First-principles data

LAK on r2SCAN geometries predicts that the metal atom (of those within 4 Å) whose 1s level changes most at interstitial H (charge +1) in InGaZnO<sub>4</sub> in a low-density amorphous state at 5.24 g/cm³ (remark: such values missed their lab check, which had only other elements; a learned potential made the glass; most sites include a lasting rearrangement of the glass) has a size of the quadrupole coupling C_Q of ¹¹⁵In (mean over 7 sites where that is In) of 243 MHz, a size of the quadrupole coupling C_Q of ¹¹⁵In (lowest of 7 sites where that is In) of 146 MHz, a size of the quadrupole coupling C_Q of ¹¹⁵In (highest of 7 sites where that is In) of 351 MHz and a scatter (1σ) of the size of the quadrupole coupling C_Q of ¹¹⁵In (over 7 sites where that is In) of 60 MHz.
LAK on r2SCAN geometries predicts that a metal with a share of the trapped electrons at an O vacancy holding one H (charge -1; with two electrons trapped on metals) in amorphous In-Zn oxide (In:Zn = 2:1) (remark: such values missed their lab check, which had only other elements; a learned potential made the glass; most sites may ionize in a larger cell; some sites aren't minima in HSE06; some sites include a lasting rearrangement of the glass; most sites are probably less stable than at charge +1) has a size of the quadrupole coupling C_Q of ¹¹⁵In (mean over 32 sites where that is In) of 246 MHz, a size of the quadrupole coupling C_Q of ¹¹⁵In (lowest of 32 sites where that is In) of 104 MHz, a size of the quadrupole coupling C_Q of ¹¹⁵In (highest of 32 sites where that is In) of 507 MHz, a scatter (1σ) of the size of the quadrupole coupling C_Q of ¹¹⁵In (over 32 sites where that is In) of 90 MHz, a size of the quadrupole coupling C_Q of ¹¹⁵In (mean over the 5 sites where it's bonded to 3 O) of 321 MHz and a size of the quadrupole coupling C_Q of ¹¹⁵In (mean over the 8 sites where it's bonded to 3 O and 1 H) of 241 MHz.
r2SCAN predicts that a metal with a share of the trapped electrons at interstitial H (charge -1; with two electrons trapped on metals) in amorphous In-Ga-Zn oxide (In:Ga:Zn = 3:1:1) (remark: such values missed their lab check, which had only other elements; a learned potential made the glass; most sites may ionize in a larger cell; some sites aren't minima in HSE06; most sites include a lasting rearrangement of the glass; most sites are probably less stable than at charge +1) has a size of the quadrupole coupling C_Q of ¹¹⁵In (mean over 38 sites where that is In) of 271 MHz, a size of the quadrupole coupling C_Q of ¹¹⁵In (lowest of 38 sites where that is In) of 108 MHz, a size of the quadrupole coupling C_Q of ¹¹⁵In (highest of 38 sites where that is In) of 448 MHz, a scatter (1σ) of the size of the quadrupole coupling C_Q of ¹¹⁵In (over 38 sites where that is In) of 96 MHz, a size of the quadrupole coupling C_Q of ¹¹⁵In (mean over the 13 sites where it's bonded to 3 O) of 313 MHz and a size of the quadrupole coupling C_Q of ¹¹⁵In (mean over the 16 sites where it's bonded to 4 O) of 285 MHz.
HSE06 on r2SCAN geometries predicts that a metal with a share of the trapped electrons at interstitial H (charge -1; with two electrons trapped on metals) in amorphous In-Zn-O with In:Zn = 1:1 (remark: such values missed their lab check, which had only other elements; a learned potential made the glass; most sites may ionize in a larger cell; some sites aren't minima in HSE06; most sites include a lasting rearrangement of the glass; most sites are probably less stable than at charge +1) has a size of the quadrupole coupling C_Q of ¹¹⁵In (mean over 38 sites where that is In) of 279 MHz, a size of the quadrupole coupling C_Q of ¹¹⁵In (lowest of 38 sites where that is In) of 110 MHz, a size of the quadrupole coupling C_Q of ¹¹⁵In (highest of 38 sites where that is In) of 457 MHz, a scatter (1σ) of the size of the quadrupole coupling C_Q of ¹¹⁵In (over 38 sites where that is In) of 89 MHz, a size of the quadrupole coupling C_Q of ¹¹⁵In (mean over the 12 sites where it's bonded to 3 O) of 324 MHz and a size of the quadrupole coupling C_Q of ¹¹⁵In (mean over the 19 sites where it's bonded to 4 O) of 260 MHz.
LAK on r2SCAN geometries predicts that a metal with a share of the trapped electrons at interstitial H (charge -1; with two electrons trapped on metals) in amorphous In-Ga-Zn-O (In:Ga:Zn = 4:1:1) (remark: such values missed their lab check, which had only other elements; a learned potential made the glass; some sites may ionize in a larger cell; some sites aren't minima in HSE06; most sites include a lasting rearrangement of the glass; most sites are probably less stable than at charge +1) has a size of the quadrupole coupling C_Q of ¹¹⁵In (mean over the 9 sites where it's bonded to 5 O) of 215 MHz.